Calculated properties

HfCoS3 [#164] | r²SCAN+rVV10 | magnetization M 0.00 μB/atom
Fe2CoCa2N3 [#71] | r²SCAN | magnetization M 0.00 μB/atom